Simulation summary

At the r2SCAN level, Hf2V3Ge (P6_3/mmc) shows a CIE L* of 77, an a* of 2, a CIE b* of 1 and a C* value in CIELAB color space of 3.